We ran r²SCAN with HSE06 band edges on a Li(Zn) center in orthorhombic Zn₃BeO₄ (Pmn2₁) (site 2a at 0 0.15 0, in the growth that favours it most) (remark: further charges may be stable) and found that its defect formation energy with EF halfway between the VBM and CBM is 0.38 eV.

When the (100) cubic YCu₇O₁₂ surface (Im-3) (terminated by a half-occupied layer of Cu, with 2 O beneath, from the bulk band edges) is calculated with r2SCAN meta-GGA, the ionization potential is 6.72 eV.

We ran r2SCAN meta-GGA on the (110) cubic Mg₃W₂Al₁₈ surface (Fd-3m) (terminated by Mg₂WAl₃ (out of Mg₂WAl₄), with 3 Al beneath) and found that its workfunction is 3.98 eV.

We ran r2SCAN meta-GGA on the (001) monoclinic SrIn₄ surface (C2/m) (In-terminated, with In and Sr beneath) and found that its workfunction is 4.08 eV.

We ran r²SCAN with HSE06 band edges on an Oᵢ center in monoclinic Bi₁₀O₁₂(SeO₄)₃ (C2) (remark: further charges may be stable) and found that its unpaired electron count at charge +1 is 1, its unpaired electron count at charge 0 is 0.00 and its unpaired electron count at charge -2 is 0.00.

We ran r2SCAN meta-GGA on a random solid solution of LaCuₓRh₁₋ₓGe₂ (x = 0.5) (Cmcm) and found that its E_form is -0.81 eV atom⁻¹.

When an As(Te) center in monoclinic gallium telluride (C2/m) (site 4i at 0.34 0 0.32) is calculated with r²SCAN+rVV10 with HSE06 band edges, the (0/-) thermodynamic transition level above the valence band edge is 0.05 eV and the (0/-) thermodynamic transition level below the conduction band edge is 1.63 eV.

We ran r2SCAN meta-GGA on the (010) orthorhombic WMo₂Al surface (Ama2) (terminated by 2 Al, with WMo beneath and, on the other side, WMo-terminated, with 2 Mo beneath) and found that its average surface energy of the two slab faces is 3.12 J/m^2 and its average tensile surface stress (τ11 + τ22)/2 is 3.7 N/m.

When Gd7O12 (R-3) is calculated with r2SCAN meta-GGA, the E_form is -3.34 eV atom⁻¹.

When hexagonal AlZr₃N₂ (P6₃/mmc) is calculated with r2SCAN meta-GGA, the shortest Zr–N distance is 2.28 Å and the shortest Al–Zr distance is 2.97 Å.

When a (01-12)-oriented surface of rhombohedral potassium hexafluoroiridate(V) (R-3) (F-terminated, with F beneath, from the bulk band edges) is calculated with HSE06 hybrid DFT, the ionization potential is 8.61 eV.

We ran r2SCAN meta-GGA on a neutral V(Mo) center in cubic molybdenum (Im-3m) (Mo-rich) and found that its E_f (unrelaxed) is 3.11 eV and its net moment change is 0.0 μB.

When a V(O) center in cubic magnesium oxide (Fm-3m) is calculated with HSE06 hybrid DFT, the total magnetic moment in charge state +2 is 0 μB, the total magnetic moment in charge state +1 is 1 μB and the total magnetic moment in charge state 0 is 0 μB.

We ran HSE06 hybrid DFT on the (110) monoclinic LiSr₃IrO₆ surface (C2/c) (O-terminated, with LiSr beneath, from the bulk band edges) and found that its ionization potential is 4.93 eV.

When a neutral V(Fe) center in orthorhombic UFe₂B₆ (Immm) (Fe-rich) is calculated with r2SCAN meta-GGA, the E_f (unrelaxed) is 2.12 eV and the net moment change is 3.1 μB.

When monoclinic Cu₃V₂O₉(O₂) (C2/m) is calculated with r2SCAN meta-GGA, the theoretical Eg (direct) is 0.14 eV.